{"formula": "reaction Cu(Me-amd)* → Cu(CH3NC(CH3)NCH2)* + H* on Al-terminated θ-CuAl2(001) precovered with 2.2 Me-amd per nm²", "case": "1.83 nm² cell, Me-amd: N,N'-dimethylacetamidinate", "xc": "rev-vdW-DF2", "remark": "this method missed its lab check on clean surfaces' barriers; the layer has a lower arrangement that the search missed; the surface itself rearranges; the layer rearranges into a higher form than its reference, and a lower one may exist; any barrier to entering the layer is left out", "transition-state energy referenced to the vapour-phase reactant [eV]": -2.26}